Simulation summary

SnSeTe, 2D sheet / DFT-LDA (remark: doubtful) / work function: 5.6 eV